DFT results

ZrFe6Sn6 (P6/mmm, no. 191) | r²SCAN | density: 8.50 g/cc | energy above the convex hull of competing phases: 59 meV atom⁻¹ | atomization energy per atom: 4.14 eV atom⁻¹ | DOS(E_F): 0.23 per eV per atom
Ba2P2S6 (P2_1/c, no. 14) | r²SCAN+rVV10 | enthalpy of formation: -1.40 eV atom⁻¹